Compound	Symmetry	Theory	Result	observed
perovskite KMgF3	Pm-3m	DFT-r2SCAN	theoretical density 3.19 g/cm3; energy relative to competing phases -24 meV per atom; crystal binding energy relative to isolated atoms 4.61 eV per atom	density 3.15 g/cm³ (perovskite, single crystal, 293 K, bulk density)
LiTiON	P-3m1	G₀W₀@r2SCAN	computed Eg^G₀W₀ 2.36 eV	-
Ga₂In₂As₃P (ε = +0.1%)	-	VASP (mBJ)	log10 of the direct Auger recombination coefficient for electrons -29.07 cm⁶/s; lower of the Γ–X and Γ–L valley separations 0.405 eV	-
10^16.7 cm⁻³ Li-doped CdTe from growth at 1000 °C and anion share 0.6	-	our DFT code (r2SCAN)	log₁₀ of the hole density in cm⁻³ 18.45; acceptor level above the valence band maximum 0.0498 eV; solid solubility as log10(atoms/cm³) 21.39; supersaturation (μ − μ_sat) -1.27 eV	-